Calculated properties

Formula & Symmetry & System & Functional & Remark & Result \\
\hline
TaNbC & Pnma & - & PBEsol & - & incompressibility 260 GPa \\
brannerite-type magnesium metavanadate & - & - & r2SCAN+U & - & density ρ 3.66 g/cm^3; signed distance to the hull of all other phases (positive above) 12 meV/atom \\
BaZnS₂ & Pnma & substitutional P impurity at the S site (P(S)) & the study of a defect (r2SCAN, against HSE06's band edges) & - & mid-gap defect formation energy in the most favourable chemical-potential limit 1.02 eV \\
NaLiMg₄Ga₂Te₈ & P4̄2m & - & r2SCAN+rVV10 & - & formation energy per atom -0.85 eV atom⁻¹ \\
YPd₂Si & Pnma & (211) slab & r2SCAN & - & work function 3.97 eV \\
cubic perovskite RbPaO₃ & - & (100) slab & r2SCAN+rVV10 & may be polar & surface energy 1.53 J m-2 \\
Ti₃Mo₃Hg & P4/nmm & - & r2SCAN & - & atomic volume 16.5 Å³ per atom \\
CuBS₂ & P4₁2₁2 & - & r2SCAN & - & atomic volume 14.8 Å³ per atom \\
PdCu6Au5 & P4/mmm & (001) surface & r2SCAN & - & surface energy 1.00 J m-2 \\
CoTe₃ & Pnnm & (103) slab, no spin & r2SCAN+rVV10 & - & surface energy 0.49 J m-2 \\
AgCd₄Sc(BF₄)₄F₁₂ & P1̄ & - & HSEsol & - & calculated energy gap including spin-orbit interaction 2.07 eV; density ρ 3.60 g/cm^3; signed distance to the hull of all other phases (positive above) 49 meV/atom \\
Be8Hf9Te8 & P-3m1 & - & HSE06 & - & calculated energy gap 0.00 eV \\
Sr₄Ag₃As₃I₂ & R3m & - & PBEsol & - & net spin moment 0.00 Bohr magnetons per atom \\
NaLiO & P4/nmm & - & r2SCAN & - & incompressibility 65 GPa \\
Mg₄Po₃Se & I4̄2m & - & r2SCAN & - & net spin moment 0.00 Bohr magnetons per atom \\
RbLi₂Bi₃Te₃S₃ & C2/m & - & r2SCAN+rVV10 & - & formation energy per atom -0.74 eV atom⁻¹ \\
KSbO3-type La₃Ir₃O₁₁ & - & - & r2SCAN & - & density ρ 9.05 g/cm^3; signed distance to the hull of all other phases (positive above) -15 meV/atom; cohesive energy Ec 5.99 eV atom⁻¹; density of states at the Fermi energy 0.12 per eV per atom \\
PbHg10Ge4Te20 & I-4 & - & r2SCAN+rVV10 & - & atomic volume 33.1 Å³ per atom \\
Lu₂Mg₃O₆ & C2/m & - & r2SCAN & - & density ρ 6.65 g/cm^3; signed distance to the hull of all other phases (positive above) 139 meV/atom; cohesive energy Ec 6.04 eV atom⁻¹ \\
Na₂V₂As₂O & I4/mmm & - & r2SCAN & - & density ρ 4.33 g/cm^3; signed distance to the hull of all other phases (positive above) -16 meV/atom; cohesive energy Ec 4.01 eV atom⁻¹; density of states at the Fermi energy 0.58 per eV per atom \\
Sc₃InN₄ & Pm3̄m & H interstitial (Hᵢ) & r2SCAN & - & ΔV_rel(H_i) 3.8 Å3; change in total cell magnetisation on addition of one hydrogen atom 0.00 μ_B \\
Mo₄GaC₃ & P6₃/mmc & - & r2SCAN & - & net spin moment 0.00 Bohr magnetons per atom \\
IrAl & P2₁3 & elements: metals & r2SCAN & - & minimum swap energy ΔE_swap over pairs of unlike atoms 2.08 eV \\
MgV₂O₅ & Cmcm & - & r2SCAN+U & - & atomic volume 12.6 Å³ per atom \\
AgTaF₈ & Cmmm & - & HSE06 & - & calculated lowest direct bandgap 2.57 eV; calculated energy gap including spin-orbit interaction 2.57 eV \\
CsSbH₂ & Amm2 & - & r2SCAN+rVV10 & - & atomic volume 26.6 Å³ per atom \\
Cd₆ZnSb₂Te₄ & P2₁/c & - & r2SCAN+rVV10 & - & calculated energy gap 0.60 eV \\
LiZr₂Zn₃ & P4₃32 & - & r2SCAN & - & density ρ 6.37 g/cm^3; signed distance to the hull of all other phases (positive above) 40 meV/atom; cohesive energy Ec 3.15 eV atom⁻¹; density of states at the Fermi energy 0.36 per eV per atom \\
Ca4GeSi & Pmc21 & - & r2SCAN+rVV10 & - & incompressibility 39 GPa \\
PrCoSi & P4/nmm & - & r2SCAN & - & incompressibility 60 GPa \\
SrMgCdP₂ & Cm & - & PBEsol & - & total (electronic + ionic) dielectric constant ε0 for screening of a point charge 16.5 \\
MnHf₂O₅ & Cmcm & - & HSE06 & - & formation energy per atom -3.19 eV atom⁻¹ \\